Calculated properties

With transition-state theory on optB88-vdW//r²SCAN+rVV10, we obtain for the reaction Ru(chd)(CO)3 → Ru(chd)(CO)2* + CO* (Ru(chd)(CO)3 = tricarbonyl(1,3-cyclohexadiene)ruthenium) at a full inhibitor layer of aniline (bound by aniline → C6H6N* + ½ H2; 4.5 per nm²), less one molecule per cell, on TiN (100), bare (1.78 nm² cell, gas at 10 Pa) (remark: not checked against measurements; a higher saddle may lie on the way; no saddle was found; the products lie above the transition state; with estimated vibrations) a log10 of the one-way (forward) rate per site in s⁻¹ at 250 °C, with no reverse reaction of -2.2.